DFT results

Calculations on Hf on Ta's site in ferroelectric LiTaO3 [R3c] with DFT-HSE06 yield a closest hafnium–oxygen distance, charge state +1 of 1.99 Å and a Hf displacement from the ideal lattice site, charge state +1 of 0.13 Å.